Calculated properties

Within PBE+D3(BJ), trigonal NbWS3Se (P3m1) (+1.2% biaxial strain in the (0001) plane) is found to have a lattice strain perpendicular to the (0001) planes of -0.360 %. trigonal NbZr2O6 (P-3m1) (+2.4% biaxial strain in the (0001) plane) was studied in DFT-r2SCAN, where its lattice strain perpendicular to the (0001) planes equals -2.999 %.